MS2 run on TaTiN2 (P-62m) finished: DOS near EF (about ±0.4 eV) = 0.595 states/eV per atom
HSE06 run on NbLi3O4 (#139) finished: heat of formation = -2.49 eV per atom
MS1 run on AuF3 (#182) finished: volume = 14.7 Å^3/atom
MACE-MPA-0 (machine-learned potential) run on NbAlO4 (#109) finished: softest optical mode frequency at q = 0 (negative if unstable) = 114.6 cm^-1
HISS run on GaRuMg (#107) finished: volume = 15.2 Å^3/atom
r2SCAN run on Cd2Si2P3As (#5) finished: volume = 21.9 Å^3/atom
PBEsol run on ZnNiZrSc (#99) finished: volume = 16.7 Å^3/atom
MACE-MPA-0 (machine-learned potential) run on AuScMg2 (#216) finished: volume = 19.8 Å^3/atom
LDA run on MoHfTa2P4 (#156) finished: DOS near EF (about ±0.2 eV) = 0.272 states/eV per atom
LDA+SOC run on zinc-blende CdS (F-43m), -2% uniaxial strain along [110] finished: calculated energy band gap = 0.77 eV; vs expt.: unstrained CdS (zincblende, F-43m): band gap = 2.4 eV (300 K, direct)
optB88-vdW run on Al4Ti (#166) finished: volume = 16.8 Å^3/atom
BLYP run on Al2GaYN4 (#25) finished: calculated energy band gap = 2.04 eV